Relaxed structures from a DFT study of an adlayer of NiCp on Al-terminated NiAl(100)

They can include metastable forms and reference structures, such as a clean host or a free molecule. Learned potentials proposed many of the starting structures, and made any amorphous part.

A slab (Al48C5H5Ni37), relaxed in rev-vdW-DF2 with the first 48 atoms held:
95
Lattice="10.3862 0 0 -3.9947 9.5872 0 0 0 27.5" pbc="T T F"
Al 1.997 0.4 6
Al 5.992 1.198 6
Al -0.399 1.997 6
Al 3.595 2.796 6
Al 7.59 3.595 6
Al 1.198 4.394 6
Al 5.193 5.193 6
Al -1.198 5.992 6
Al 2.796 6.791 6
Al 6.791 7.59 6
Al 0.399 8.389 6
Al 4.394 9.188 6
Ni 0 0 7.44
Ni 3.995 0.799 7.44
Ni 7.989 1.598 7.44
Ni 1.598 2.397 7.44
Ni 5.593 3.196 7.44
Ni -0.799 3.995 7.44
Ni 3.196 4.794 7.44
Ni 7.19 5.593 7.44
Ni 0.799 6.392 7.44
Ni 4.794 7.19 7.44
Ni -1.598 7.989 7.44
Ni 2.397 8.788 7.44
Al 1.997 0.4 8.881
Al 5.992 1.198 8.881
Al -0.399 1.997 8.881
Al 3.595 2.796 8.881
Al 7.59 3.595 8.881
Al 1.198 4.394 8.881
Al 5.193 5.193 8.881
Al -1.198 5.992 8.881
Al 2.796 6.791 8.881
Al 6.791 7.59 8.881
Al 0.399 8.389 8.881
Al 4.394 9.188 8.881
Ni 0 0 10.321
Ni 3.995 0.799 10.321
Ni 7.989 1.598 10.321
Ni 1.598 2.397 10.321
Ni 5.593 3.196 10.321
Ni -0.799 3.995 10.321
Ni 3.196 4.794 10.321
Ni 7.19 5.593 10.321
Ni 0.799 6.392 10.321
Ni 4.794 7.19 10.321
Ni -1.598 7.989 10.321
Ni 2.397 8.788 10.321
Al 2.011 0.404 11.79
Al 5.981 1.2 11.77
Al -0.389 1.996 11.77
Al 3.58 2.792 11.789
Al 7.585 3.604 11.77
Al 1.2 4.378 11.762
Al 5.192 5.208 11.789
Al -1.214 5.987 11.761
Al 2.813 6.795 11.76
Al 6.793 7.575 11.789
Al 0.397 8.405 11.76
Al 4.4 9.178 11.77
Ni 7.99 1.597 13.234
Ni 5.584 3.198 13.211
Ni -0.799 3.997 13.207
Ni 3.156 4.823 13.233
Ni 0.801 6.393 13.157
Ni -1.555 7.963 13.23
Ni 2.393 8.784 13.195
Ni -3.991 9.582 13.216
Ni 3.989 0.808 13.341
Ni 1.604 2.388 13.34
Ni 7.181 5.594 13.339
Ni 4.806 7.187 13.342
Al 5.999 1.194 14.609
Al -0.406 1.998 14.602
Al 7.59 3.588 14.605
Al 1.164 4.43 14.627
Al -1.152 5.975 14.627
Al 2.752 6.813 14.628
Al 0.436 8.355 14.628
Al 4.384 9.191 14.605
Al 1.983 0.349 14.651
Al 3.608 2.846 14.653
Al 5.154 5.159 14.652
Al 6.835 7.62 14.651
Ni 7.987 1.594 15.982
C 8.717 0.603 17.706
C 9.234 1.938 17.658
H -0.101 2.219 17.677
C 8.121 2.842 17.687
H 8.183 3.928 17.713
H 5.316 9.278 17.73
C 7.29 0.682 17.763
C 6.922 2.063 17.753
H 5.908 2.457 17.797
H 2.611 9.425 17.811

A slab (Al48C5H5Ni37), relaxed in rev-vdW-DF2 with the first 48 atoms held:
95
Lattice="10.3862 0 0 -3.9947 9.5872 0 0 0 27.5" pbc="T T F"
Al 1.997 0.4 6
Al 5.992 1.198 6
Al -0.399 1.997 6
Al 3.595 2.796 6
Al 7.59 3.595 6
Al 1.198 4.394 6
Al 5.193 5.193 6
Al -1.198 5.992 6
Al 2.796 6.791 6
Al 6.791 7.59 6
Al 0.399 8.389 6
Al 4.394 9.188 6
Ni 0 0 7.44
Ni 3.995 0.799 7.44
Ni 7.989 1.598 7.44
Ni 1.598 2.397 7.44
Ni 5.593 3.196 7.44
Ni -0.799 3.995 7.44
Ni 3.196 4.794 7.44
Ni 7.19 5.593 7.44
Ni 0.799 6.392 7.44
Ni 4.794 7.19 7.44
Ni -1.598 7.989 7.44
Ni 2.397 8.788 7.44
Al 1.997 0.4 8.881
Al 5.992 1.198 8.881
Al -0.399 1.997 8.881
Al 3.595 2.796 8.881
Al 7.59 3.595 8.881
Al 1.198 4.394 8.881
Al 5.193 5.193 8.881
Al -1.198 5.992 8.881
Al 2.796 6.791 8.881
Al 6.791 7.59 8.881
Al 0.399 8.389 8.881
Al 4.394 9.188 8.881
Ni 0 0 10.321
Ni 3.995 0.799 10.321
Ni 7.989 1.598 10.321
Ni 1.598 2.397 10.321
Ni 5.593 3.196 10.321
Ni -0.799 3.995 10.321
Ni 3.196 4.794 10.321
Ni 7.19 5.593 10.321
Ni 0.799 6.392 10.321
Ni 4.794 7.19 10.321
Ni -1.598 7.989 10.321
Ni 2.397 8.788 10.321
Al 1.992 0.409 11.77
Al 5.993 1.182 11.761
Al -0.401 2.011 11.79
Al 3.579 2.792 11.762
Al 7.606 3.599 11.76
Al 1.201 4.378 11.789
Al 5.19 5.21 11.761
Al -1.193 5.983 11.77
Al 2.811 6.795 11.789
Al 6.78 7.591 11.77
Al 0.41 8.387 11.77
Al 4.38 9.184 11.79
Ni 10.381 0.002 13.218
Ni 3.997 0.8 13.206
Ni 7.948 1.628 13.229
Ni 5.592 3.198 13.157
Ni 3.238 4.768 13.234
Ni 7.189 5.587 13.196
Ni 0.805 6.385 13.21
Ni -1.599 7.989 13.234
Ni 1.586 2.399 13.341
Ni -0.789 3.993 13.34
Ni 4.785 7.201 13.342
Ni 2.401 8.78 13.339
Al 2.002 0.394 14.603
Al 5.958 1.234 14.627
Al 3.641 2.777 14.627
Al 7.545 3.616 14.628
Al 5.231 5.16 14.628
Al -1.204 5.997 14.61
Al 6.798 7.582 14.605
Al 0.393 8.386 14.606
Al -0.441 1.965 14.651
Al 1.239 4.425 14.652
Al 2.779 6.743 14.652
Al 4.405 9.241 14.65
Ni -1.599 7.985 15.982
H 1.944 0.738 17.677
C -2.829 8.212 17.692
H 6.479 8.352 17.712
C -0.551 8.643 17.701
H 0.401 9.17 17.732
C -1.847 9.256 17.658
H 7.781 5.977 17.799
H 0.058 6.482 17.811
C -2.139 6.959 17.756
C -0.735 7.226 17.762

A slab (Al48C5H5Ni37), relaxed in rev-vdW-DF2 with the first 48 atoms held:
95
Lattice="10.3862 0 0 -3.9947 9.5872 0 0 0 27.5" pbc="T T F"
Al 1.997 0.4 6
Al 5.992 1.198 6
Al -0.399 1.997 6
Al 3.595 2.796 6
Al 7.59 3.595 6
Al 1.198 4.394 6
Al 5.193 5.193 6
Al -1.198 5.992 6
Al 2.796 6.791 6
Al 6.791 7.59 6
Al 0.399 8.389 6
Al 4.394 9.188 6
Ni 0 0 7.44
Ni 3.995 0.799 7.44
Ni 7.989 1.598 7.44
Ni 1.598 2.397 7.44
Ni 5.593 3.196 7.44
Ni -0.799 3.995 7.44
Ni 3.196 4.794 7.44
Ni 7.19 5.593 7.44
Ni 0.799 6.392 7.44
Ni 4.794 7.19 7.44
Ni -1.598 7.989 7.44
Ni 2.397 8.788 7.44
Al 1.997 0.4 8.881
Al 5.992 1.198 8.881
Al -0.399 1.997 8.881
Al 3.595 2.796 8.881
Al 7.59 3.595 8.881
Al 1.198 4.394 8.881
Al 5.193 5.193 8.881
Al -1.198 5.992 8.881
Al 2.796 6.791 8.881
Al 6.791 7.59 8.881
Al 0.399 8.389 8.881
Al 4.394 9.188 8.881
Ni 0 0 10.321
Ni 3.995 0.799 10.321
Ni 7.989 1.598 10.321
Ni 1.598 2.397 10.321
Ni 5.593 3.196 10.321
Ni -0.799 3.995 10.321
Ni 3.196 4.794 10.321
Ni 7.19 5.593 10.321
Ni 0.799 6.392 10.321
Ni 4.794 7.19 10.321
Ni -1.598 7.989 10.321
Ni 2.397 8.788 10.321
Al 1.982 0.395 11.761
Al 6.009 1.203 11.761
Al -0.398 1.983 11.79
Al 3.593 2.813 11.76
Al 7.595 3.585 11.77
Al 1.212 4.398 11.79
Al 5.183 5.194 11.77
Al -1.188 5.991 11.77
Al 2.781 6.787 11.789
Al 6.786 7.599 11.77
Al 0.401 8.372 11.762
Al 4.392 9.203 11.789
Ni 3.997 0.799 13.157
Ni 1.641 2.369 13.228
Ni 5.588 3.193 13.198
Ni -0.795 3.991 13.219
Ni 7.191 5.592 13.234
Ni 4.785 7.194 13.209
Ni -1.598 7.993 13.204
Ni 2.356 8.817 13.234
Ni 10.377 0.001 13.339
Ni 8.002 1.594 13.342
Ni 3.191 4.803 13.34
Ni 0.806 6.382 13.341
Al 2.044 0.382 14.627
Al 5.948 1.22 14.628
Al 3.631 2.762 14.627
Al 7.58 3.599 14.604
Al 5.2 5.192 14.609
Al -1.206 5.996 14.602
Al 6.791 7.583 14.607
Al 0.364 8.423 14.628
Al -0.355 2.028 14.65
Al 1.186 4.343 14.65
Al 2.811 6.84 14.653
Al 4.355 9.154 14.652
Ni 7.187 5.592 15.982
H 8.264 3.503 17.702
C 7.791 4.482 17.681
C 6.385 4.742 17.749
C -1.913 5.743 17.657
H -0.835 5.887 17.675
C 7.483 6.779 17.711
H -2.703 7.848 17.74
H 5.6 3.989 17.792
C 6.196 6.159 17.767
H 5.24 6.676 17.818

A slab (Al48C5H5Ni37), relaxed in rev-vdW-DF2 with the first 48 atoms held:
95
Lattice="10.3862 0 0 -3.9947 9.5872 0 0 0 27.5" pbc="T T F"
Al 1.997 0.4 6
Al 5.992 1.198 6
Al -0.399 1.997 6
Al 3.595 2.796 6
Al 7.59 3.595 6
Al 1.198 4.394 6
Al 5.193 5.193 6
Al -1.198 5.992 6
Al 2.796 6.791 6
Al 6.791 7.59 6
Al 0.399 8.389 6
Al 4.394 9.188 6
Ni 0 0 7.44
Ni 3.995 0.799 7.44
Ni 7.989 1.598 7.44
Ni 1.598 2.397 7.44
Ni 5.593 3.196 7.44
Ni -0.799 3.995 7.44
Ni 3.196 4.794 7.44
Ni 7.19 5.593 7.44
Ni 0.799 6.392 7.44
Ni 4.794 7.19 7.44
Ni -1.598 7.989 7.44
Ni 2.397 8.788 7.44
Al 1.997 0.4 8.881
Al 5.992 1.198 8.881
Al -0.399 1.997 8.881
Al 3.595 2.796 8.881
Al 7.59 3.595 8.881
Al 1.198 4.394 8.881
Al 5.193 5.193 8.881
Al -1.198 5.992 8.881
Al 2.796 6.791 8.881
Al 6.791 7.59 8.881
Al 0.399 8.389 8.881
Al 4.394 9.188 8.881
Ni 0 0 10.321
Ni 3.995 0.799 10.321
Ni 7.989 1.598 10.321
Ni 1.598 2.397 10.321
Ni 5.593 3.196 10.321
Ni -0.799 3.995 10.321
Ni 3.196 4.794 10.321
Ni 7.19 5.593 10.321
Ni 0.799 6.392 10.321
Ni 4.794 7.19 10.321
Ni -1.598 7.989 10.321
Ni 2.397 8.788 10.321
Al 1.992 0.409 11.77
Al 5.994 1.182 11.762
Al -0.401 2.012 11.789
Al 3.58 2.791 11.761
Al 7.607 3.599 11.76
Al 1.2 4.38 11.789
Al 5.191 5.21 11.76
Al -1.193 5.982 11.77
Al 2.81 6.796 11.79
Al 6.78 7.591 11.77
Al 0.41 8.388 11.77
Al 4.379 9.184 11.789
Ni 10.378 0.002 13.211
Ni 3.995 0.802 13.207
Ni 7.95 1.627 13.232
Ni 5.594 3.197 13.156
Ni 3.239 4.768 13.23
Ni 7.186 5.589 13.195
Ni 0.803 6.386 13.216
Ni -1.598 7.989 13.234
Ni 1.589 2.399 13.339
Ni -0.786 3.991 13.342
Ni 4.788 7.2 13.341
Ni 2.404 8.78 13.34
Al 1.998 0.393 14.604
Al 5.958 1.235 14.628
Al 3.642 2.779 14.627
Al 7.545 3.617 14.628
Al 5.23 5.16 14.627
Al -1.208 5.996 14.607
Al 6.798 7.585 14.61
Al 0.393 8.39 14.602
Al -0.438 1.964 14.652
Al 1.242 4.425 14.651
Al 2.782 6.741 14.651
Al 4.408 9.238 14.653
Ni -1.599 7.988 15.982
H 2.608 0.741 17.703
H -0.284 6.085 17.737
C -0.873 7 17.709
C -0.348 8.332 17.655
H 0.704 8.607 17.672
C -1.456 9.242 17.682
H 7.398 6.247 17.82
C -2.3 7.087 17.768
C -2.66 8.471 17.752
H -3.671 8.871 17.795

A slab (Al48C10H10Ni38), relaxed in rev-vdW-DF2 with the first 48 atoms held:
106
Lattice="10.3862 0 0 -3.9947 9.5872 0 0 0 27.5" pbc="T T F"
Al 1.997 0.4 6
Al 5.992 1.198 6
Al -0.399 1.997 6
Al 3.595 2.796 6
Al 7.59 3.595 6
Al 1.198 4.394 6
Al 5.193 5.193 6
Al -1.198 5.992 6
Al 2.796 6.791 6
Al 6.791 7.59 6
Al 0.399 8.389 6
Al 4.394 9.188 6
Ni 0 0 7.44
Ni 3.995 0.799 7.44
Ni 7.989 1.598 7.44
Ni 1.598 2.397 7.44
Ni 5.593 3.196 7.44
Ni -0.799 3.995 7.44
Ni 3.196 4.794 7.44
Ni 7.19 5.593 7.44
Ni 0.799 6.392 7.44
Ni 4.794 7.19 7.44
Ni -1.598 7.989 7.44
Ni 2.397 8.788 7.44
Al 1.997 0.4 8.881
Al 5.992 1.198 8.881
Al -0.399 1.997 8.881
Al 3.595 2.796 8.881
Al 7.59 3.595 8.881
Al 1.198 4.394 8.881
Al 5.193 5.193 8.881
Al -1.198 5.992 8.881
Al 2.796 6.791 8.881
Al 6.791 7.59 8.881
Al 0.399 8.389 8.881
Al 4.394 9.188 8.881
Ni 0 0 10.321
Ni 3.995 0.799 10.321
Ni 7.989 1.598 10.321
Ni 1.598 2.397 10.321
Ni 5.593 3.196 10.321
Ni -0.799 3.995 10.321
Ni 3.196 4.794 10.321
Ni 7.19 5.593 10.321
Ni 0.799 6.392 10.321
Ni 4.794 7.19 10.321
Ni -1.598 7.989 10.321
Ni 2.397 8.788 10.321
Al 2.013 0.401 11.76
Al 5.996 1.181 11.77
Al -0.402 2.017 11.769
Al 3.581 2.795 11.758
Al 7.607 3.601 11.772
Al 1.186 4.387 11.786
Al 5.19 5.208 11.761
Al -1.204 5.979 11.786
Al 2.8 6.804 11.787
Al 6.795 7.575 11.763
Al 0.411 8.398 11.784
Al 4.376 9.181 11.77
Ni -3.989 9.584 13.146
Ni 7.993 1.596 13.178
Ni 5.584 3.201 13.159
Ni 3.202 4.788 13.234
Ni 0.795 6.394 13.22
Ni -1.605 7.997 13.239
Ni 4.027 0.82 13.264
Ni 1.565 2.379 13.262
Ni 7.182 5.559 13.273
Ni 4.801 7.226 13.271
Ni -0.81 3.978 13.39
Ni 2.415 8.802 13.388
Al 1.981 0.408 14.595
Al 6.014 1.262 14.65
Al 3.604 2.791 14.588
Al 1.216 4.405 14.629
Al 5.199 5.184 14.596
Al -1.202 6.016 14.627
Al 2.794 6.766 14.631
Al 6.783 7.606 14.605
Al 0.384 8.386 14.621
Al -0.416 1.931 14.654
Al 7.535 3.551 14.653
Al 4.453 9.229 14.657
Ni 3.22 4.763 16.009
Ni -1.623 8.027 16.008
H 4.376 2.592 17.574
C 3.886 3.562 17.631
H 5.644 4.952 17.627
H 3.21 0.621 17.729
C 4.564 4.824 17.651
C -2.569 8.842 17.731
C -1.186 9.198 17.733
H -3.41 9.532 17.71
H 1.699 3.06 17.797
C 2.485 3.811 17.771
C 3.58 5.852 17.805
H 6.811 6.838 17.806
C -1.326 6.888 17.78
C -2.656 7.415 17.763
H 0.67 7.941 17.809
C -0.415 7.994 17.762
C 2.298 5.223 17.879
H -1.063 5.834 17.852
H 3.776 6.92 17.877
H 1.345 5.727 18.008

A slab (Al48C10H10Ni38), relaxed in rev-vdW-DF2 with the first 48 atoms held:
106
Lattice="10.3862 0 0 -3.9947 9.5872 0 0 0 27.5" pbc="T T F"
Al 1.997 0.4 6
Al 5.992 1.198 6
Al -0.399 1.997 6
Al 3.595 2.796 6
Al 7.59 3.595 6
Al 1.198 4.394 6
Al 5.193 5.193 6
Al -1.198 5.992 6
Al 2.796 6.791 6
Al 6.791 7.59 6
Al 0.399 8.389 6
Al 4.394 9.188 6
Ni 0 0 7.44
Ni 3.995 0.799 7.44
Ni 7.989 1.598 7.44
Ni 1.598 2.397 7.44
Ni 5.593 3.196 7.44
Ni -0.799 3.995 7.44
Ni 3.196 4.794 7.44
Ni 7.19 5.593 7.44
Ni 0.799 6.392 7.44
Ni 4.794 7.19 7.44
Ni -1.598 7.989 7.44
Ni 2.397 8.788 7.44
Al 1.997 0.4 8.881
Al 5.992 1.198 8.881
Al -0.399 1.997 8.881
Al 3.595 2.796 8.881
Al 7.59 3.595 8.881
Al 1.198 4.394 8.881
Al 5.193 5.193 8.881
Al -1.198 5.992 8.881
Al 2.796 6.791 8.881
Al 6.791 7.59 8.881
Al 0.399 8.389 8.881
Al 4.394 9.188 8.881
Ni 0 0 10.321
Ni 3.995 0.799 10.321
Ni 7.989 1.598 10.321
Ni 1.598 2.397 10.321
Ni 5.593 3.196 10.321
Ni -0.799 3.995 10.321
Ni 3.196 4.794 10.321
Ni 7.19 5.593 10.321
Ni 0.799 6.392 10.321
Ni 4.794 7.19 10.321
Ni -1.598 7.989 10.321
Ni 2.397 8.788 10.321
Al 1.988 0.386 11.793
Al 5.99 1.214 11.762
Al -0.397 1.983 11.766
Al 3.605 2.812 11.793
Al 7.574 3.59 11.763
Al 1.214 4.398 11.762
Al 5.179 5.173 11.791
Al -1.2 6.011 11.758
Al 2.797 6.774 11.763
Al 6.805 7.611 11.793
Al 0.386 8.385 11.766
Al 4.412 9.193 11.759
Ni 4.011 0.788 13.181
Ni 7.989 1.597 13.197
Ni 1.581 2.408 13.182
Ni -0.802 4 13.195
Ni 7.201 5.583 13.169
Ni 0.799 6.391 13.198
Ni 4.78 7.197 13.17
Ni 2.403 8.788 13.195
Ni 5.567 3.21 13.392
Ni 3.218 4.776 13.393
Ni -1.613 8.02 13.394
Ni -3.961 9.586 13.395
Al 6.003 1.173 14.598
Al -0.416 2.033 14.62
Al 7.611 3.591 14.605
Al 1.17 4.394 14.6
Al -1.193 5.981 14.579
Al 2.783 6.81 14.607
Al 0.438 8.388 14.619
Al 4.381 9.189 14.581
Al 2.049 0.475 14.685
Al 3.549 2.727 14.674
Al 5.242 5.266 14.675
Al 6.746 7.522 14.664
Ni -0.819 4.036 16.019
Ni 2.439 8.788 16.02
H 8.376 0.732 17.522
H -0.156 6.42 17.518
C 7.531 0.056 17.624
C -0.455 5.381 17.62
H 7.689 5.524 17.642
H 4.53 7.629 17.65
C 6.15 0.428 17.727
H 5.749 1.44 17.747
C 0.419 4.25 17.728
H 1.507 4.269 17.749
C -1.801 4.909 17.698
C 3.618 8.22 17.702
C -0.394 3.081 17.875
C 8.622 3.491 17.857
C 2.294 7.709 17.858
C 1.389 8.816 17.873
H -0.022 2.069 18.018
H 7.754 2.85 17.978
H 2.037 6.661 17.979
H 0.311 8.77 18.014

A slab (Al48C10H10Ni38), relaxed in rev-vdW-DF2 with the first 48 atoms held:
106
Lattice="10.3862 0 0 -3.9947 9.5872 0 0 0 27.5" pbc="T T F"
Al 1.997 0.4 6
Al 5.992 1.198 6
Al -0.399 1.997 6
Al 3.595 2.796 6
Al 7.59 3.595 6
Al 1.198 4.394 6
Al 5.193 5.193 6
Al -1.198 5.992 6
Al 2.796 6.791 6
Al 6.791 7.59 6
Al 0.399 8.389 6
Al 4.394 9.188 6
Ni 0 0 7.44
Ni 3.995 0.799 7.44
Ni 7.989 1.598 7.44
Ni 1.598 2.397 7.44
Ni 5.593 3.196 7.44
Ni -0.799 3.995 7.44
Ni 3.196 4.794 7.44
Ni 7.19 5.593 7.44
Ni 0.799 6.392 7.44
Ni 4.794 7.19 7.44
Ni -1.598 7.989 7.44
Ni 2.397 8.788 7.44
Al 1.997 0.4 8.881
Al 5.992 1.198 8.881
Al -0.399 1.997 8.881
Al 3.595 2.796 8.881
Al 7.59 3.595 8.881
Al 1.198 4.394 8.881
Al 5.193 5.193 8.881
Al -1.198 5.992 8.881
Al 2.796 6.791 8.881
Al 6.791 7.59 8.881
Al 0.399 8.389 8.881
Al 4.394 9.188 8.881
Ni 0 0 10.321
Ni 3.995 0.799 10.321
Ni 7.989 1.598 10.321
Ni 1.598 2.397 10.321
Ni 5.593 3.196 10.321
Ni -0.799 3.995 10.321
Ni 3.196 4.794 10.321
Ni 7.19 5.593 10.321
Ni 0.799 6.392 10.321
Ni 4.794 7.19 10.321
Ni -1.598 7.989 10.321
Ni 2.397 8.788 10.321
Al 1.988 0.385 11.793
Al 5.99 1.213 11.762
Al -0.398 1.983 11.765
Al 3.606 2.812 11.793
Al 7.573 3.59 11.762
Al 1.213 4.398 11.762
Al 5.179 5.172 11.791
Al -1.2 6.011 11.759
Al 2.797 6.773 11.762
Al 6.805 7.611 11.793
Al 0.385 8.385 11.765
Al 4.412 9.193 11.759
Ni 4.012 0.787 13.182
Ni 7.989 1.597 13.197
Ni 1.58 2.408 13.182
Ni -0.803 4 13.194
Ni 7.202 5.583 13.169
Ni 0.798 6.391 13.197
Ni 4.781 7.197 13.169
Ni 2.403 8.786 13.195
Ni 5.566 3.206 13.394
Ni 3.217 4.772 13.394
Ni -1.614 8.018 13.394
Ni -3.962 9.584 13.395
Al 6.004 1.169 14.603
Al -0.416 2.031 14.616
Al 7.609 3.591 14.602
Al 1.168 4.394 14.603
Al -1.192 5.98 14.585
Al 2.785 6.806 14.601
Al 0.436 8.387 14.616
Al 4.38 9.189 14.584
Al 2.047 0.474 14.682
Al 3.548 2.726 14.676
Al 5.241 5.264 14.672
Al 6.745 7.521 14.665
Ni -0.825 4.026 16.019
Ni 2.435 8.775 16.018
H 8.382 0.635 17.602
H -0.238 6.383 17.607
C -1.85 4.832 17.705
C -0.514 5.334 17.666
H 7.628 5.43 17.653
H 4.474 7.529 17.651
C 3.574 8.138 17.704
C 3.525 9.565 17.663
C 6.146 0.377 17.752
H 5.766 1.396 17.789
C 8.601 3.411 17.823
C 0.382 4.218 17.754
H 1.469 4.259 17.794
C 2.237 7.653 17.824
H 7.744 2.75 17.908
C -0.407 3.029 17.852
H 1.955 6.608 17.91
C 1.355 8.779 17.852
H -0.015 2.021 17.971
H 0.275 8.755 17.971

A slab (Al48C10H10Ni38), relaxed in rev-vdW-DF2 with the first 48 atoms held:
106
Lattice="10.3862 0 0 -3.9947 9.5872 0 0 0 27.5" pbc="T T F"
Al 1.997 0.4 6
Al 5.992 1.198 6
Al -0.399 1.997 6
Al 3.595 2.796 6
Al 7.59 3.595 6
Al 1.198 4.394 6
Al 5.193 5.193 6
Al -1.198 5.992 6
Al 2.796 6.791 6
Al 6.791 7.59 6
Al 0.399 8.389 6
Al 4.394 9.188 6
Ni 0 0 7.44
Ni 3.995 0.799 7.44
Ni 7.989 1.598 7.44
Ni 1.598 2.397 7.44
Ni 5.593 3.196 7.44
Ni -0.799 3.995 7.44
Ni 3.196 4.794 7.44
Ni 7.19 5.593 7.44
Ni 0.799 6.392 7.44
Ni 4.794 7.19 7.44
Ni -1.598 7.989 7.44
Ni 2.397 8.788 7.44
Al 1.997 0.4 8.881
Al 5.992 1.198 8.881
Al -0.399 1.997 8.881
Al 3.595 2.796 8.881
Al 7.59 3.595 8.881
Al 1.198 4.394 8.881
Al 5.193 5.193 8.881
Al -1.198 5.992 8.881
Al 2.796 6.791 8.881
Al 6.791 7.59 8.881
Al 0.399 8.389 8.881
Al 4.394 9.188 8.881
Ni 0 0 10.321
Ni 3.995 0.799 10.321
Ni 7.989 1.598 10.321
Ni 1.598 2.397 10.321
Ni 5.593 3.196 10.321
Ni -0.799 3.995 10.321
Ni 3.196 4.794 10.321
Ni 7.19 5.593 10.321
Ni 0.799 6.392 10.321
Ni 4.794 7.19 10.321
Ni -1.598 7.989 10.321
Ni 2.397 8.788 10.321
Al 1.983 0.398 11.759
Al 6.009 1.204 11.771
Al -0.411 1.99 11.786
Al 3.591 2.81 11.76
Al 7.585 3.582 11.785
Al 1.202 4.407 11.787
Al 5.197 5.178 11.762
Al -1.188 6.001 11.785
Al 2.778 6.785 11.769
Al 6.806 7.592 11.761
Al 0.402 8.371 11.771
Al 4.392 9.207 11.769
Ni 4.799 7.186 13.146
Ni 3.986 0.804 13.159
Ni 1.605 2.392 13.234
Ni -0.803 3.997 13.22
Ni 7.182 5.598 13.239
Ni 2.4 8.786 13.177
Ni 5.585 3.16 13.27
Ni 3.202 4.83 13.268
Ni -1.567 8.01 13.267
Ni 6.359 9.568 13.265
Ni 7.98 1.579 13.388
Ni 0.815 6.405 13.388
Al 2.006 0.395 14.589
Al -0.381 2.008 14.629
Al 3.602 2.789 14.592
Al 7.587 3.615 14.625
Al 1.196 4.37 14.631
Al 5.183 5.207 14.603
Al -1.216 5.988 14.623
Al 6.774 7.595 14.599
Al 5.94 1.153 14.652
Al 2.855 6.832 14.656
Al 0.421 8.453 14.651
Al 4.378 9.119 14.655
Ni 1.627 2.371 16.009
Ni 7.159 5.62 16.008
H 2.64 0.127 17.577
C 2.222 1.13 17.627
C 2.99 2.34 17.637
H 4.076 2.388 17.598
C 6.153 6.343 17.738
C 7.505 6.801 17.744
H 5.264 6.971 17.719
H 0.006 0.789 17.824
C 0.844 1.482 17.781
C 2.086 3.437 17.797
H 7.877 3.454 17.831
H 5.3 4.267 17.785
C 7.538 4.487 17.77
C 6.172 4.914 17.755
C -2.022 5.657 17.763
H -0.935 5.684 17.816
H -2.558 7.838 17.758
C 0.762 2.904 17.887
H 2.357 4.489 17.857
H -0.149 3.479 18.023

A slab (Al48C15H15Ni39), relaxed in rev-vdW-DF2 with the first 48 atoms held:
117
Lattice="10.3862 0 0 -3.9947 9.5872 0 0 0 27.5" pbc="T T F"
Al 1.997 0.4 6
Al 5.992 1.198 6
Al -0.399 1.997 6
Al 3.595 2.796 6
Al 7.59 3.595 6
Al 1.198 4.394 6
Al 5.193 5.193 6
Al -1.198 5.992 6
Al 2.796 6.791 6
Al 6.791 7.59 6
Al 0.399 8.389 6
Al 4.394 9.188 6
Ni 0 0 7.44
Ni 3.995 0.799 7.44
Ni 7.989 1.598 7.44
Ni 1.598 2.397 7.44
Ni 5.593 3.196 7.44
Ni -0.799 3.995 7.44
Ni 3.196 4.794 7.44
Ni 7.19 5.593 7.44
Ni 0.799 6.392 7.44
Ni 4.794 7.19 7.44
Ni -1.598 7.989 7.44
Ni 2.397 8.788 7.44
Al 1.997 0.4 8.881
Al 5.992 1.198 8.881
Al -0.399 1.997 8.881
Al 3.595 2.796 8.881
Al 7.59 3.595 8.881
Al 1.198 4.394 8.881
Al 5.193 5.193 8.881
Al -1.198 5.992 8.881
Al 2.796 6.791 8.881
Al 6.791 7.59 8.881
Al 0.399 8.389 8.881
Al 4.394 9.188 8.881
Ni 0 0 10.321
Ni 3.995 0.799 10.321
Ni 7.989 1.598 10.321
Ni 1.598 2.397 10.321
Ni 5.593 3.196 10.321
Ni -0.799 3.995 10.321
Ni 3.196 4.794 10.321
Ni 7.19 5.593 10.321
Ni 0.799 6.392 10.321
Ni 4.794 7.19 10.321
Ni -1.598 7.989 10.321
Ni 2.397 8.788 10.321
Al 1.998 0.387 11.764
Al 5.991 1.21 11.773
Al -0.41 1.995 11.773
Al 3.608 2.801 11.763
Al 7.59 3.583 11.764
Al 1.197 4.406 11.773
Al 5.182 5.19 11.773
Al -1.186 5.997 11.763
Al 2.797 6.778 11.764
Al 6.79 7.602 11.773
Al 0.389 8.386 11.773
Al 4.406 9.193 11.763
Ni 3.993 0.8 13.219
Ni 1.604 2.393 13.185
Ni -0.8 3.996 13.219
Ni 7.197 5.589 13.185
Ni 4.792 7.192 13.219
Ni 2.403 8.785 13.185
Ni 0.015 0.028 13.3
Ni 7.971 1.575 13.299
Ni 5.608 3.224 13.3
Ni 3.178 4.77 13.299
Ni 0.814 6.42 13.3
Ni -1.616 7.966 13.299
Al 2.007 0.414 14.599
Al 5.976 1.169 14.629
Al -0.377 2.026 14.633
Al 3.586 2.783 14.595
Al 7.6 3.61 14.599
Al 1.183 4.364 14.629
Al 5.216 5.221 14.633
Al -1.208 5.979 14.595
Al 2.807 6.806 14.599
Al 6.775 7.56 14.629
Al 0.422 8.417 14.633
Al 4.385 9.174 14.595
Ni 3.978 0.815 16.045
Ni -0.815 4.011 16.045
Ni 4.777 7.206 16.045
H 1.447 0.905 17.484
H 2.959 3.152 17.456
H 7.041 4.096 17.485
H -1.839 6.347 17.456
H 2.247 7.296 17.484
H 3.758 9.543 17.457
C 2.529 0.945 17.596
C 3.331 2.136 17.58
C 8.123 4.138 17.597
C -1.464 5.332 17.579
C 3.328 7.336 17.596
C 4.13 8.528 17.58
C 4.683 1.757 17.843
C -0.111 4.955 17.842
C 5.482 8.147 17.843
H 5.532 2.431 17.917
C 8.989 3.036 17.871
H 0.737 5.632 17.915
C 4.192 6.231 17.869
H 6.332 8.822 17.918
C -0.602 9.427 17.87
C 4.718 0.343 18.023
H 8.687 1.996 17.971
C -0.072 3.542 18.023
H 3.887 5.192 17.969
C 5.518 6.733 18.023
H -0.906 8.388 17.969
H 0.808 2.956 18.267
H 6.396 6.146 18.268
H 1.603 9.342 18.268
